First-principles data

rutile TiO2–GeO2 with (100) superlattice ordering (1 and 3 cation planes in turn, stress-free, space group P2/m, the ideal rutile cell's axes) was studied in r²SCAN+rVV10 (remark: this method missed its lab check; undoped rutile TiO2 comes out much too soft), where its a-axis soft-mode frequency equals 290 cm^-1, its wavenumber of the soft transverse optical phonon polarised along b equals 266 cm^-1, its soft TO mode frequency for E ∥ c equals 116 cm^-1, its ratio of the soft-mode dielectric strength to the ionic permittivity along a equals 0.52, its soft-mode fraction of the ionic dielectric constant along b equals 0.28 and its soft-mode fraction of the ionic dielectric constant along c equals 0.61.
Within r2SCAN meta-GGA, Si replacing Al at the coincidence heterointerface of Al3Sc(111) and the Ta-terminated (0001) face of WC-prototype TaN (substituting for Al 3.6 Å from the interface plane, one solute atom per 0.87 nm², matched at 1:4 surface cells, rotated by 0°, TaN strained by -1.6% and -1.6%) (remark: not checked against measurements; an idealized interface, with no sites tried inside the TaN) is found to have an energy change on moving the solute from a substitutional site in bulk Al3Sc to the segregation site of -0.21 eV.
The (111) surface of cubic niobium(IV) carbide (NbC) (Fm-3m) (15.5 Å slab, with a stepped cut in a cell of 6.34 × 6.34 Å at 60°, on one of the slab's two faces, for the C atom 2.22 Å below the outermost atom) was studied in r2SCAN meta-GGA, where its QTAIM atomic charge equals -2.01 e and its shortest C-Nb interatomic distance equals 2.214 Å.
Within PBE0-D3(BJ)//ωB97X-D3(BJ), the dissociative attachment of a free electron to BH2(NCO) (gas phase, products BH(NCO)⁻ and H) (remark: not checked against measurements; a ground state's spin is unsure) is found to have a 0 K thermochemical threshold energy of 3.67 eV.